Ba6Ga2N6HI [Pm]
functional: DFT (r2SCAN)
E_form: -0.84 eV atom⁻¹

NaBa4Y2B8O18Cl3 [P4_2nm]
functional: DFT (r2SCAN)
magnetization M: 0.00 Bohr magnetons per atom

Ba2MoO5 [P4mm]
functional: DFT (r2SCAN)
magnetization M: 0.00 Bohr magnetons per atom

ErReO5 [C222_1]
functional: PBE0, of the electrons alone, at long wavelengths
optical anisotropy Δn: 0.030
optical refractive index: 1.761

NaHgAsS4 [I-4]
functional: r²SCAN, static, by perturbation theory
largest static nonlinear optical coefficient d for parallel polarisations: 55.80 pm/V
powder-averaged static SHG coefficient: 40.84 pm/V

Cs2Rb2Se [R-3m]
functional: DFT (r2SCAN)
volume per atom: 66.9 Å³/atom

InTe [P6_3/mmc], (0001) surface plane
functional: r²SCAN+rVV10
surface energy: 0.41 J/m2

NaBe2Bi2 [I4/mmm], start: r²SCAN
functional: G0W0@r²SCAN
G0W0 electron lifetime at 2 eV: 22.4 fs
inelastic mean free path (IMFP) of 2 eV electrons from G₀W₀: 15.4 nm
inelastic lifetime τ of 2 eV holes in the G0W0 approximation: 5.6 fs
G0W0 hole inelastic mean free path at 2 eV: 3.7 nm
inelastic mean free path (IMFP) of 5 eV electrons from G₀W₀: 2.3 nm